{"compound": "ScInPbI6", "space_group": "P312", "method": "DFT-PBEsol", "bulk modulus [GPa]": 15}
{"compound": "YTiNO2", "space_group": "I212121", "method": "MACE-MPA-0 (machine-learned potential)", "bulk modulus [GPa]": 189}